Computed values

r2SCAN run on WTa₃ intermetallic (P4/mmm), on the lattice of WMo3 finished: density of states N(E) averaged over approximately EF ± 0.2 eV = 0.886 states/eV per atom, average band velocity magnitude at EF = 6.632 10⁵ m/s, direction-averaged ωp = 9.133 eV, unscreened plasma energy in the basal plane = 9.197 eV, c-axis Drude plasma frequency = 9.003 eV, direction-averaged ρλ = 4.677 10⁻¹⁶ Ω m²
SCAN run on barium aluminum silicide Ba₃Al₂Si₂ (Immm) finished: density of states N(E) averaged over approximately EF ± 0.2 eV = 0.409 states/eV per atom
r2SCAN run on alpha-NiS, -2.4% uniaxial strain along [1-100] finished: density of states N(E) averaged over approximately EF ± 0.2 eV = 0.621 states/eV per atom, direction-averaged ωp = 4.409 eV, direction-averaged ρλ = 11.00 10⁻¹⁶ Ω m², strain energy per atom = 1.680 meV/atom, longitudinal stress in uniaxial tension (+) or compression (−) = -1.846 GPa
PBEsol run on LaHg₂ intermetallic (P6/mmm) finished: density of states N(E) averaged over approximately EF ± 0.2 eV = 0.684 states/eV per atom, average band velocity magnitude at EF = 5.562 10⁵ m/s, shear modulus (VRH average) = 29.51 GPa, VRH Young's modulus = 76.55 GPa, elastic constant C11 = 138.3 GPa, elastic constant C12 = 54.11 GPa
PBEsol run on BaSi (Cmcm) finished: density of states N(E) averaged over approximately EF ± 0.2 eV = 0.348 states/eV per atom, average band velocity magnitude at EF = 3.315 10⁵ m/s, direction-averaged ωp = 2.054 eV, direction-averaged ρλ = 48.43 10⁻¹⁶ Ω m²
PBEsol run on epsilon-TiH2 (I4/mmm), +2.25% shear strain between [001] and [110] finished: density of states N(E) averaged over approximately EF ± 0.2 eV = 0.371 states/eV per atom, average band velocity magnitude at EF = 2.496 10⁵ m/s, direction-averaged ωp = 3.137 eV, direction-averaged ρλ = 15.66 10⁻¹⁶ Ω m², strain energy per atom = 0.165 meV/atom, σ_shear = 0.441 GPa
r2SCAN run on tantalum antimonide TaSb₂ (I4/mcm) finished: density of states N(E) averaged over approximately EF ± 0.2 eV = 0.557 states/eV per atom
PBE run on YGa2 (P6/mmm) finished: density of states N(E) averaged over approximately EF ± 0.2 eV = 0.394 states/eV per atom, average band velocity magnitude at EF = 6.525 10⁵ m/s
r2SCAN run on SrSi2 (P-3m1) finished: density of states N(E) averaged over approximately EF ± 0.2 eV = 0.173 states/eV per atom, average band velocity magnitude at EF = 6.442 10⁵ m/s, shear modulus (VRH average) = 38.80 GPa, VRH Young's modulus = 95.75 GPa, elastic constant C11 = 136.0 GPa, elastic constant C12 = 46.33 GPa
PBEsol run on iridium oxide IrO₂ (P4₂/mnm), -2.4% biaxial strain in the (001) plane finished: density of states N(E) averaged over approximately EF ± 0.2 eV = 0.450 states/eV per atom, direction-averaged ωp = 4.070 eV, unscreened plasma energy in the basal plane = 4.329 eV, c-axis Drude plasma frequency = 3.494 eV, direction-averaged ρλ = 11.57 10⁻¹⁶ Ω m², ρ0λ within the basal plane = 10.62 10⁻¹⁶ Ω m²
r2SCAN run on InBNSb (R3m) finished: density of states N(E) averaged over approximately EF ± 0.2 eV = 0.120 states/eV per atom
PBE run on RuAl intermetallic (P6₃/mmc) finished: density of states N(E) averaged over approximately EF ± 0.2 eV = 0.700 states/eV per atom, average band velocity magnitude at EF = 4.441 10⁵ m/s
r2SCAN run on MoPd3 (I4/mmm), on the lattice of NbPd3 finished: density of states N(E) averaged over approximately EF ± 0.2 eV = 0.767 states/eV per atom, average band velocity magnitude at EF = 3.782 10⁵ m/s, direction-averaged ωp = 4.686 eV, unscreened plasma energy in the basal plane = 5.409 eV, c-axis Drude plasma frequency = 2.717 eV, direction-averaged ρλ = 9.896 10⁻¹⁶ Ω m²
revPBE run on Nb₂CAs MAX phase finished: density of states N(E) averaged over approximately EF ± 0.2 eV = 0.360 states/eV per atom
PBE run on titanium niobium carbide TiNbC (R3m) finished: density of states N(E) averaged over approximately EF ± 0.2 eV = 0.757 states/eV per atom, average band velocity magnitude at EF = 3.224 10⁵ m/s
r²SCAN+D3(BJ) run on BN (P-6m2) finished: density of states N(E) averaged over approximately EF ± 0.2 eV = 0.200 states/eV per atom, average band velocity magnitude at EF = 9.200 10⁵ m/s, total energy per atom referenced to the zinc-blende (B3) structure = 2721 meV/atom